Formula  Symmetry  Case  Method  Result
Ca3Ce2NpN6  C2/m  -  hybrid DFT (HSE06)  computed least direct gap 1.62 eV
SrSb2F12  #2  Cr substitutional on Sb (Cr(Sb)), defect formation energy minimized over growth conditions  r²SCAN+rVV10 with HSE06 band edges  formation energy with Fermi level in mid gap 0.23 eV